DFT results

## orthorhombic YBC (space group Cmcm)
PBEsol results
phonon-limited resistivity at 300 K along the best direction: 19.53 μΩ cm
ratio of the highest to the lowest resistivity by direction: 1.54
phonon-limited resistivity at 77 K by Ziman's formula: 1.61 μΩ cm
rise of the phonon-limited resistivity with temperature at 300 K: 0.47 % per K
Drude lifetime of the electrons at 300 K: 15.6 fs
plasma energy in PBEsol: 3.62 eV

## hexagonal LaYbIn4 (space group P-6m2)
PBEsol results
phonon-limited resistivity at 300 K along the best direction: 39.24 μΩ cm
ratio of the highest to the lowest resistivity by direction: 3.20
phonon-limited resistivity at 77 K by Ziman's formula: 11.69 μΩ cm
rise of the phonon-limited resistivity with temperature at 300 K: 0.34 % per K
Drude lifetime of the electrons at 300 K: 9.2 fs
plasma energy in PBEsol: 3.23 eV

## Li2SnGe (space group I4/mmm)
r²SCAN results
phonon-limited resistivity at 300 K along the best direction: 7.93 μΩ cm
ratio of the highest to the lowest resistivity by direction: 2.10
phonon-limited resistivity at 77 K by Ziman's formula in r2SCAN: 1.72 μΩ cm
rise of the phonon-limited resistivity with temperature at 300 K in r2SCAN: 0.357 % per K
Drude lifetime of the electrons at 300 K in r2SCAN: 6.5 fs
plasma energy in r2SCAN: 8.83 eV

## tetragonal YMgGa (space group P4/nmm)
PBEsol results
phonon-limited resistivity at 300 K along the best direction: 40.48 μΩ cm
ratio of the highest to the lowest resistivity by direction: 2.15
phonon-limited resistivity at 77 K by Ziman's formula: 8.82 μΩ cm
rise of the phonon-limited resistivity with temperature at 300 K: 0.35 % per K
Drude lifetime of the electrons at 300 K: 12.4 fs
plasma energy in PBEsol: 2.83 eV

## hexagonal ThPtGa (space group P-62m)
PBEsol results
phonon-limited resistivity at 300 K along the best direction: 32.83 μΩ cm
ratio of the highest to the lowest resistivity by direction: 1.52
phonon-limited resistivity at 77 K by Ziman's formula: 8.82 μΩ cm
rise of the phonon-limited resistivity with temperature at 300 K: 0.344 % per K
Drude lifetime of the electrons at 300 K: 14.5 fs
plasma energy in PBEsol: 2.82 eV

## LuGe (space group Cmcm)
PBEsol results
phonon-limited resistivity at 300 K along the best direction: 10.83 μΩ cm
ratio of the highest to the lowest resistivity by direction: 6.11
phonon-limited resistivity at 77 K by Ziman's formula: 3.67 μΩ cm
rise of the phonon-limited resistivity with temperature at 300 K: 0.36 % per K
Drude lifetime of the electrons at 300 K: 13.0 fs
plasma energy in PBEsol: 4.17 eV

## tetragonal YNi2Ge2 (space group I4/mmm)
PBEsol results
phonon-limited resistivity at 300 K along the best direction: 15.07 μΩ cm
ratio of the highest to the lowest resistivity by direction: 1.91
resistivity at 300 K of a square wire 8 nm wide: 22.4 μΩ cm

## hexagonal LaNi2Al3 (space group P6/mmm)
r²SCAN results
phonon-limited resistivity at 300 K along the best direction: 19.97 μΩ cm
ratio of the highest to the lowest resistivity by direction: 1.52
phonon-limited resistivity at 77 K by Ziman's formula in r2SCAN: 4.39 μΩ cm
rise of the phonon-limited resistivity with temperature at 300 K in r2SCAN: 0.361 % per K
Drude lifetime of the electrons at 300 K in r2SCAN: 7.9 fs
plasma energy in r2SCAN: 4.90 eV

## LuAl2GeSi (space group P3m1)
PBEsol results
phonon-limited resistivity at 300 K along the best direction: 8.96 μΩ cm
ratio of the highest to the lowest resistivity by direction: 10.93
phonon-limited resistivity at 77 K by Ziman's formula: 1.98 μΩ cm
rise of the phonon-limited resistivity with temperature at 300 K: 0.37 % per K
Drude lifetime of the electrons at 300 K: 15.1 fs
plasma energy in PBEsol: 5.02 eV

## tetragonal Pd5InGe (space group P4/mmm)
PBEsol results
phonon-limited resistivity at 300 K along the best direction: 6.95 μΩ cm
ratio of the highest to the lowest resistivity by direction: 1.19
phonon-limited resistivity at 77 K by Ziman's formula: 1.43 μΩ cm
rise of the phonon-limited resistivity with temperature at 300 K: 0.35 % per K
Drude lifetime of the electrons at 300 K: 23.9 fs
plasma energy in PBEsol: 5.14 eV

## trigonal KCu2S2 (space group P-3m1)
PBEsol results
phonon-limited resistivity at 300 K along the best direction: 29.29 μΩ cm
ratio of the highest to the lowest resistivity by direction: 4.30
phonon-limited resistivity at 77 K by Ziman's formula: 5.91 μΩ cm
rise of the phonon-limited resistivity with temperature at 300 K: 0.37 % per K
Drude lifetime of the electrons at 300 K: 18.0 fs
plasma energy in PBEsol: 2.63 eV

## La2Cu2I (space group P-6m2)
PBEsol results
phonon-limited resistivity at 300 K along the best direction: 59.54 μΩ cm
ratio of the highest to the lowest resistivity by direction: 4.88
resistivity at 300 K of a square wire 8 nm wide: 73.3 μΩ cm

## Li2SrAl4 (space group R-3m)
r²SCAN results
phonon-limited resistivity at 300 K along the best direction: 31.23 μΩ cm
ratio of the highest to the lowest resistivity by direction: 1.33
phonon-limited resistivity at 77 K by Ziman's formula in r2SCAN: 5.56 μΩ cm
rise of the phonon-limited resistivity with temperature at 300 K in r2SCAN: 0.369 % per K
Drude lifetime of the electrons at 300 K in r2SCAN: 8.7 fs
plasma energy in r2SCAN: 4.08 eV

## trigonal ScTa2C3 (space group P-3m1)
PBEsol results
phonon-limited resistivity at 300 K along the best direction: 17.05 μΩ cm
ratio of the highest to the lowest resistivity by direction: 1.32
phonon-limited resistivity at 77 K by Ziman's formula: 2.25 μΩ cm
rise of the phonon-limited resistivity with temperature at 300 K: 0.46 % per K
Drude lifetime of the electrons at 300 K: 8.9 fs
plasma energy in PBEsol: 5.19 eV

## tetragonal Ti2SiAsTe2 (space group P-4m2)
r²SCAN results
phonon-limited resistivity at 300 K along the best direction: 12.97 μΩ cm

## tetragonal YbIn2Sn (space group P4/mmm)
r²SCAN results
phonon-limited resistivity at 300 K along the best direction: 12.29 μΩ cm
ratio of the highest to the lowest resistivity by direction: 1.21
phonon-limited resistivity at 77 K by Ziman's formula in r2SCAN: 2.82 μΩ cm
rise of the phonon-limited resistivity with temperature at 300 K in r2SCAN: 0.342 % per K

## orthorhombic Th3Si4 (space group Immm)
r²SCAN results
phonon-limited resistivity at 300 K along the best direction: 20.42 μΩ cm
ratio of the highest to the lowest resistivity by direction: 2.27
phonon-limited resistivity at 77 K by Ziman's formula in r2SCAN: 4.21 μΩ cm
rise of the phonon-limited resistivity with temperature at 300 K in r2SCAN: 0.377 % per K
Drude lifetime of the electrons at 300 K in r2SCAN: 10.1 fs
plasma energy in r2SCAN: 4.07 eV